Compound	Space group	Method	Formation energy [eV per atom]
Cs2VBr6	I4/mmm	r²SCAN+U+rVV10	-1.45